When Pb2Sn6Se7S (Cm) is calculated with DFT-LDA, the hole mass (harmonic mean over directions) is 0.131 m_e. We ran r2SCAN+rVV10 on K2VCl3F (Immm) (remark: not the ground state) and found that its hole mass (harmonic mean over directions) is 2.442 m_e and its largest spin moment on one atom is 2.384 μB.